First-principles data

| compound | space group | theory | result |
|---|---|---|---|
| Hf-Ga-Al compound HfGa4Al | P21/m | r2SCAN | Al quadrupolar coupling magnitude 9.97 MHz; maximum aluminum nuclear quadrupole resonance (NQR) frequency 2.65 MHz |
| scandium niobium chloride (ScNb6Cl18) | R-3 | r²SCAN+rVV10 | Nb quadrupolar coupling magnitude 50.3 MHz; maximum niobium nuclear quadrupole resonance (NQR) frequency 8.38 MHz |
| magnesium cobalt gallium oxide (MgCoGaO4) | P4122 | r²SCAN+U | Co quadrupolar coupling magnitude 6.98 MHz; maximum cobalt nuclear quadrupole resonance (NQR) frequency 1.41 MHz; zz component of the Ga electric-field-gradient tensor in its principal axis system -2.41 ×10²¹ V/m²; gallium electric field gradient (EFG) asymmetry parameter 0.89; Ga quadrupolar coupling magnitude 9.97 MHz; maximum gallium nuclear quadrupole resonance (NQR) frequency 5.60 MHz |
| In3SBr7 | P3m1 | r²SCAN+rVV10 | S quadrupolar coupling magnitude 8.20 MHz; maximum sulfur nuclear quadrupole resonance (NQR) frequency 4.10 MHz |
| Ba2Ca(BO3)2 | R-3m | r2SCAN | Ca quadrupolar coupling magnitude 1.24 MHz; maximum calcium nuclear quadrupole resonance (NQR) frequency 0.267 MHz; zz component of the B electric-field-gradient tensor in its principal axis system 2.69 ×10²¹ V/m²; boron electric field gradient (EFG) asymmetry parameter 0.00; B quadrupolar coupling magnitude 2.64 MHz; maximum boron nuclear quadrupole resonance (NQR) frequency 1.32 MHz |
| Ag-Zn-Al compound Ag6ZnAl | P-6m2 | r2SCAN | Al quadrupolar coupling magnitude 0.348 MHz; maximum aluminum nuclear quadrupole resonance (NQR) frequency 0.104 MHz |
| SrCo2AsN | Cmcm | r2SCAN | Co quadrupolar coupling magnitude 41.7 MHz; maximum cobalt nuclear quadrupole resonance (NQR) frequency 8.93 MHz; zz component of the As electric-field-gradient tensor in its principal axis system -1.70 ×10²¹ V/m²; arsenic electric field gradient (EFG) asymmetry parameter 0.37; As quadrupolar coupling magnitude 12.8 MHz; maximum arsenic nuclear quadrupole resonance (NQR) frequency 6.53 MHz |
| RbNCl | P21/c | r²SCAN+rVV10 | N quadrupolar coupling magnitude 5.57 MHz; maximum nitrogen nuclear quadrupole resonance (NQR) frequency 4.22 MHz; zz component of the Cl electric-field-gradient tensor in its principal axis system -0.26 ×10²¹ V/m²; chlorine electric field gradient (EFG) asymmetry parameter 0.57; Cl quadrupolar coupling magnitude 0.518 MHz; maximum chlorine nuclear quadrupole resonance (NQR) frequency 0.273 MHz |
| La-Y-Pd-Zn compound LaYPdZn | Amm2 | r2SCAN | Zn quadrupolar coupling magnitude 10.6 MHz; maximum zinc nuclear quadrupole resonance (NQR) frequency 3.16 MHz |
| Sr2Pd3CuAs4 | P-4m2 | r2SCAN | Cu quadrupolar coupling magnitude 2.80 MHz; maximum copper nuclear quadrupole resonance (NQR) frequency 1.40 MHz |
| Mg10Zn3Ga3 | P-62m | r2SCAN | Ga quadrupolar coupling magnitude 24.5 MHz; maximum gallium nuclear quadrupole resonance (NQR) frequency 12.9 MHz |
| CaLaFeCrO6 | Pc | r²SCAN+U | Cr quadrupolar coupling magnitude 31.0 MHz; maximum chromium nuclear quadrupole resonance (NQR) frequency 15.5 MHz |